Computed values

InPd₅ (Cmmm, orthorhombic), +1.2% shear strain between [010] and [100] | DFT (r2SCAN) | average nearest-neighbour interatomic distance: 2.763 angstrom | minimum distance from Pd to its nearest neighbors: 2.750 angstrom | first-shell Pd bond distance (max.): 2.825 angstrom